We ran r2SCAN+rVV10//rev-vdW-DF2 on the reaction CoCl* → Co* + Cl* on Si-terminated CoSi2(111) precovered with 16.1 Si per nm² (cell cross-section 1.12 nm^2) (remark: this method puts whole depositions too far uphill) and found that its ΔEr (each adsorbed species calculated separately) is 0.03 eV.
When ScPtGe (Pnma) (r2SCAN structure, axes b < a < c) is calculated with r2SCAN, the ballistic conductance per unit area across the (111) plane is 0.481 ×10¹⁵ S/m².
We ran rev-vdW-DF2//r2SCAN+rVV10 on the reaction N-AlEt2* + H → N-AlEt(CH2CH2)* + H2 (hydrogen abstraction by a radical; following N-H* + AlEt3 → N-AlEt2* + C2H6; the grafted Al is bonded to one N and one NH2 of the surface) on AlN(10-10) passivated with one NH2 group per top-layer Al and one H atom per top-layer N (slab area 0.93 nm² per cell) (remark: not checked against measurements; no other adsorption site was searched) and found that its reactant adsorption energy (negative if bound) is -0.07 eV.
When the reaction NH* + O* → OH* + N* on Si-terminated C49-TiSi2(021) (axes a < c < b) is calculated with harmonic transition-state theory on optB88-vdW//rev-vdW-DF2 (remark: the same calculation in rev-vdW-DF2 missed its lab check on barriers; the barrier may be too low, as DFT didn't follow the whole path), the log₁₀(k1/s⁻¹), forward step, per site with θ = 1 for each adsorbed reactant, T = 200 °C is 1.3, the log₁₀(k1/s⁻¹), forward step, per site with θ = 1 for each adsorbed reactant, T = 300 °C is 3.4, the log₁₀(k1/s⁻¹), forward step, per site with θ = 1 for each adsorbed reactant, T = 400 °C is 4.8 and the log10 of the reverse rate constant in s⁻¹ at 300 °C, per site at unit coverages is 6.4.
When an In atom (neighbours O at 2.12, 2.14, 2.15, 2.32, 2.40 and 2.45 Å; nearest metal Zn at 2.94 Å; 4.39 Å from the defect) at an O vacancy (charge +1; the missing O was bonded to 3 In; nearest metals In at 2.0 Å, In at 2.1 Å, In at 2.9 Å, In at 3.2 Å and In at 3.7 Å) in amorphous In-Zn mixed oxide with a molar In-to-Zn ratio of 2:1 is calculated with LAK on r2SCAN geometries (remark: not checked against measurements; a learned potential made the glass; it may ionize in a larger cell; the isotropic part lacks core polarization; this form is never the stable one in HSE06), the ¹¹⁵In isotropic hyperfine coupling constant is 115 MHz, the ¹¹⁵In hyperfine interaction along the principal axis of weakest coupling is 114 MHz, the ¹¹⁵In HFCC (intermediate-magnitude principal component) is 114 MHz and the principal ¹¹⁵In hyperfine coupling constant of greatest magnitude is 118 MHz.
We ran r2SCAN+rVV10 on the reaction Si-N + H2O → Si-OH + H-N of one molecule with one Si-N bond in amorphous SiN:H containing 20 at.% hydrogen (modeled as Si44N62H26) (in the product state for one representative 1.71 Å Si–N bond, attacked Si initially coordinated by 4 N, leaving N by 3 Si at 111° and 131° to that bond) (remark: the glass is a bond-switching model; other bonds change too; the attacked bond doesn't fully break) and found that its Bader effective charge of the Si being attacked is 3.10 e, its Bader charge on the leaving N atom is -2.06 e, its net Bader charge on the reacting molecule's O is -1.48 e and its AIM charge on the hydrogen atom being transferred is 0.46 e.
We ran rev-vdW-DF2 on the CH3N(CH2)CH3 adsorbate on Pt(111) (remark: this method missed its lab check) and found that its formation energy w.r.t. CH4(g) + NH3(g) + H2(g) is 1.50 eV.
We ran ωB97X-D3(BJ) on the formation of Rh(SiH2Cl)Cl2(PF3) from RhCl(PF3) and SiH2Cl2 by gas-phase oxidative addition and found that its ΔrS(298 K, 1 bar) is -174.1 J/(mol K) and its vibrational zero-point term in ΔrH is 4.5 kJ mol⁻¹.